First-principles data

## clean (100)-oriented TiN surface, tricarbonyl(trimethylenemethane)ruthenium adsorbed on a full inhibitor layer of diethyl sulfide (bound by Et2S → C2H5S* + C2H5*; 2.2 per nm²), supercell area 1.78 nm², p<sub>gas</sub> = 10 Pa
transition-state theory on rev-vdW-DF2//r2SCAN+rVV10 results
remark: not checked against measurements; its electronic state is in doubt; with estimated vibrations
lg θ<sub>eq</sub> for molecular adsorption at 250 °C, with no reactions considered: -7.5

## amorphous HfO2 with 6.7 OH per nm², (cyclopentadienyl)trimethoxohafnium adsorbed on a full inhibitor layer of aniline (bound by aniline + OH* → C6H6N* + H2O; 4.2 per nm²), 1.19 nm² cell, gas at 10 Pa
transition-state theory on r2SCAN+rVV10 results
remark: not checked against measurements; one patch of a glass that a learned potential made; with estimated vibrations
lg θ<sub>eq</sub> for molecular adsorption at 250 °C, with no reactions considered: -8.3